First-principles data

* FeInO$_{3}$ in R32, #155, pressure: 4 GPa: GGA-PBEsol calculated VBM–CBM gap 0.7 eV
* KLiTe in P4/nmm, #129, biaxially strained by +3% in the (001) plane: r2SCAN+D3(BJ) (remark: doubtful) hole effective mass m$_{h}$* harmonically averaged over directions 0.716 mₑ
* TiIr3O8 in Cmmm, -2% uniaxial strain along [001]: RPBE (remark: doubtful: the average over energy may be far from the value at the Fermi level itself, and can even change the other way) near-Fermi-level density of states (DOS, window half-width ≈ 0.4 eV) 0.410 states/eV per atom
* Cd$_{7}$S$_{5}$Se$_{2}$ in R3m, #160, biaxially strained by -4.5% in the (0001) plane: GGA-PBE strain component in the direction normal to (0001) 3.819 %